Computed values

According to RPBE//rev-vdW-DF2, the reaction HCOOH* → CHOH* + O* on Mo(110) precovered with 7.1 CO per nm² (1.12 nm² cell) (remark: the barrier may be far too high, as the top wasn't joined to the reactant; no saddle, as the path falls straight to the products; the top lies below the separated reactants or products) has a forward barrier on the proposed reaction coordinate, measured from the adsorbed reactant of -0.01 eV and a proposed-path peak energy vs. separately adsorbed products of 0.84 eV.